## SbO₂⁺ + OH⁻ channel in the electron-impact ion-pair dissociation of gas-phase SbO₂(OH)
B2GP-PLYP-D3(BJ)//ωB97X-D3(BJ) results
remark: not checked against measurements; a ground state's spin is unsure
0 K thermochemical threshold energy: 11.41 eV

## gas-phase ion-pair formation e⁻ + ZrCl3(StBu) → ZrCl3⁻ + StBu⁺ (rearranged) + e⁻
PBE0-D3(BJ)//ωB97X-D3(BJ) results
remark: not checked against measurements; a ground state's spin is unsure
0 K thermochemical threshold energy: 8.63 eV

## SiH₃O⁺ (rearranged structure) + AlCl₂⁻ ion-pair channel of electron collisions with AlCl₂(OSiH₃) in the gas phase
PBE0-D3(BJ)//ωB97X-D3(BJ) results
remark: not checked against measurements
0 K thermochemical threshold energy: 9.47 eV

## gas-phase DI channel e⁻ + Ru(O)H → 2e⁻ + RuH⁺ + O
r2SCAN-D4//ωB97X-D3(BJ) results
remark: not checked against measurements; a ground state's spin is unsure
0 K thermochemical threshold energy: 13.68 eV

## gas-phase dissociative electron attachment e⁻ + Y(OMe)2 → Y(OMe) + OCH3⁻
B2GP-PLYP-D3(BJ)//ωB97X-D3(BJ) results
remark: not checked against measurements
0 K thermochemical threshold energy: 2.94 eV

## the gas-phase dissociative electron attachment e⁻ + Cu(hfac) → Cu + hfac⁻, hfac: hexafluoroacetylacetonato
PBE0-D3(BJ)//ωB97X-D3(BJ) results
remark: not checked against measurements
0 K thermochemical threshold energy: -0.38 eV

## gas-phase DEA reaction VO₂Br + e⁻ → VO₂ + Br⁻
PBE0-D3(BJ)//ωB97X-D3(BJ) results
remark: not checked against measurements
0 K thermochemical threshold energy: 0.29 eV

## gas-phase DEA reaction AlHBr + e⁻ → AlBr + H⁻
ωB97M-V//ωB97X-D3(BJ) results
remark: not checked against measurements
0 K thermochemical threshold energy: 0.60 eV

## gas-phase dissociative ionization e⁻ + AlH(vinyl) → Al(vinyl) + H⁺ + 2 e⁻
ωB97M-V//ωB97X-D3(BJ) results
remark: not checked against measurements
0 K thermochemical threshold energy: 15.27 eV

## Ru(C₂H₄)⁻ + CO channel of dissociative attachment to Ru(C₂H₄)(CO) in the gas phase
B2GP-PLYP-D3(BJ)//ωB97X-D3(BJ) results
remark: not checked against measurements; a ground state's spin is unsure
0 K thermochemical threshold energy: 1.97 eV

## the gas-phase dissociative electron attachment e⁻ + SiClBr → SiBr⁻ + Cl
PBE0-D3(BJ)//ωB97X-D3(BJ) results
remark: not checked against measurements
0 K thermochemical threshold energy: 2.94 eV

## dissociative attachment of a free electron to PH₂F (gas phase, products PHF⁻ and H)
CCSD(T)//ωB97X-D3(BJ) results
remark: not checked against measurements
0 K thermochemical threshold energy: 2.29 eV

## the gas-phase dissociative ionization e⁻ + SnMe3(OSiH3) → SnMe3 + SiH3O⁺ (rearranged) + 2 e⁻
PBE0-D3(BJ)//ωB97X-D3(BJ) results
remark: not checked against measurements
0 K thermochemical threshold energy: 10.50 eV

## gas-phase dissociative ionization e⁻ + SnMe3(NHtBu) → SnMe2(NHtBu)⁺ + CH3 + 2 e⁻
PBE0-D3(BJ)//ωB97X-D3(BJ) results
remark: not checked against measurements
0 K thermochemical threshold energy: 8.68 eV

## gas-phase dissociative ionization e⁻ + SiH2Me2 → SiHMe2⁺ + H + 2 e⁻
B2GP-PLYP-D3(BJ)//ωB97X-D3(BJ) results
remark: not checked against measurements
0 K thermochemical threshold energy: 10.55 eV

## gas-phase dissociative electron attachment e⁻ + AlH(nPr) → AlH⁻ + nPr
ωB97M-V//ωB97X-D3(BJ) results
remark: not checked against measurements
0 K thermochemical threshold energy: 1.57 eV